Computed values

compound & symmetry & system & functional & remark & formation energy [eV] \\
\hline
hexagonal NbMoS2Se2 & P-6m2 & neutral S_Mo, 24-atom cell, chemical potentials of the pure elements & r²SCAN+rVV10 & doubtful: it includes the strain energy of another functional's geometry & 4.8 \\
orthorhombic Ti3ZnO & Cmcm & neutral V_Zn, 30-atom cell, chemical potentials of the pure elements & HSE & doubtful: it includes the strain energy of another functional's geometry & 2.3 \\
rhombohedral Mg4Pd3 & R-3 & neutral V_Pd, 28-atom host supercell, Mg-rich regime & LDA & doubtful: it includes the strain energy of another functional's geometry & 0.2 \\
hexagonal Ca6FeN5 & P63/mcm & neutral N_i, 24-atom cell, chemical potentials of the pure elements & mBEEF & doubtful: it includes the strain energy of another functional's geometry & 0.1 \\
monoclinic TaMoCuAl8 & Cm & neutral Cu_Al (next to 7 Al, 3 Cu and 2 Mo), 33-atom cell, chemical potentials of the pure elements & r²SCAN+SOC & - & 0.4 \\
Cd2HgSe3 & P21 & neutral Se vacancy (site 2 of 3), 24-atom cell, from the pure elements & r²SCAN+D3(BJ)-ATM & doubtful: it includes the strain energy of another functional's geometry & 2.0 \\
CoAgCu3 & I4mm & neutral Cu vacancy (next to 4 Ag, 4 Co and 4 Cu), 25-atom cell, from the pure elements & MACE-MPA-0 (machine-learned potential) & - & 1.0 \\
cubic TiRuCoGe & F-43m & neutral V_Ru, 32-atom cell, chemical potentials of the pure elements & BEEF-vdW & doubtful: it includes the strain energy of another functional's geometry & 0.6 \\
orthorhombic ZnBiInS4 & Imma & neutral V_S (next to 1 Bi, 2 In and 1 Zn), 28-atom cell, chemical potentials of the pure elements & GGA-PBEsol & - & 1.7 \\
tetragonal BaZn2GaP & I4mm & neutral V_P, 25-atom cell, chemical potentials of the pure elements & GGA-PBEsol & - & 2.1 \\
tetragonal americium oxychloride & P4/nmm & neutral Cu_i, 24-atom cell, chemical potentials of the pure elements & HSE & doubtful: it includes the strain energy of another functional's geometry & 2.3 \\
monoclinic Cd5ZnS5Se & Cm & neutral V_Cd (site 2 of 5), 36-atom cell, chemical potentials of the pure elements & HSE & doubtful: it includes the strain energy of another functional's geometry & 5.2 \\
triclinic Mg2HfGa5 & P-1 & neutral V_Hf, 32-atom cell, chemical potentials of the pure elements & GGA-PBEsol & doubtful & 1.8 \\
trigonal MgZn7S5Se3 & P3m1 & neutral S_Se (site 3 of 3), 48-atom cell, chemical potentials of the pure elements & r²SCAN+rVV10 & - & -0.4 \\
cubic HfPdZn2 & F-43m & neutral V_Zn (next to 4 Pd and 4 Zn), 32-atom cell, chemical potentials of the pure elements & GGA-PBEsol & - & 2.3 \\
tetragonal Ba2AuSb & P4/mmm & neutral V_Au, 32-atom cell, chemical potentials of the pure elements & HSE & doubtful: it includes the strain energy of another functional's geometry & 0.6 \\
orthorhombic CaPtPb2O6 & Cmmm & neutral V_Pb, 30-atom cell, chemical potentials of the pure elements & r²SCAN & - & 5.7 \\
In4Se3S & P-3m1 & neutral S vacancy, 48-atom cell, from the pure elements & N12 & doubtful: it includes the strain energy of another functional's geometry & 2.3 \\
trigonal Zr6CoAs2 & P31m & neutral V_As, 27-atom cell, chemical potentials of the pure elements & r²SCAN+rVV10 & - & 5.1 \\
trigonal Sn4PtS10 & P-3m1 & neutral Pt_Sn (site 2 of 2), 45-atom cell, chemical potentials of the pure elements & r²SCAN+D3(BJ) & - & 0.0 \\
PtSeTe & P-3m1 & neutral Se vacancy, 24-atom cell, from the pure elements & rev-vdW-DF2 & - & 1.7 \\
orthorhombic Ag3NbSe2Te2 & Cmm2 & neutral Nb_i, 32-atom cell, chemical potentials of the pure elements & HSE & doubtful: it includes the strain energy of another functional's geometry & 1.0 \\
monoclinic LiSc2RuO6 & P21/c & neutral V_O (site 2 of 3), 40-atom cell, chemical potentials of the pure elements & vdW-DF2 & not the ground state; doubtful: it includes the strain energy of another functional's geometry & 4.0 \\
orthorhombic IrCuAl2 & Cmme & neutral Al_Ir, 32-atom cell, chemical potentials of the pure elements & vdW-DF-cx & doubtful: it includes the strain energy of another functional's geometry & 4.4 \\
orthorhombic Ga5AlP6 & Pmm2 & neutral V_P (site 3 of 4), 24-atom cell, chemical potentials of the pure elements & GGA-PBEsol & doubtful & 3.4 \\
trigonal Hf2ZrSn2Se10 & P-3m1 & neutral Se_Sn, 45-atom cell, chemical potentials of the pure elements & PET-OMat-S+D3(BJ) (machine-learned potential) & - & 1.6 \\
Cd3Zn3S4Te2 & Cm & neutral Te vacancy (next to 1 Cd and 3 Zn), 36-atom cell, from the pure elements & SevenNet-0 (machine-learned potential) & - & 1.8 \\
hexagonal Hf2AsP & P63/mmc & neutral V_As, 32-atom cell, chemical potentials of the pure elements & GGA-PBEsol & - & 3.9 \\
orthorhombic BaCaPd10 & Pmmm & neutral V_Pd (site 3 of 5), 24-atom cell, chemical potentials of the pure elements & r²SCAN & - & 1.0 \\
TiVGe & I4/mmm & neutral Ti-on-Ge antisite, 30-atom cell, from the pure elements & SevenNet-l3i5 (machine-learned potential) & - & 2.8 \\
CuMnSnSe4 & Imma & neutral Cu vacancy, 28-atom cell, from the pure elements & r²SCAN & doubtful: it includes the strain energy of another functional's geometry & 0.4 \\
cubic Ti2WNi & Fm-3m & neutral Ni_W, 32-atom cell, chemical potentials of the pure elements & r²SCAN & - & -0.8 \\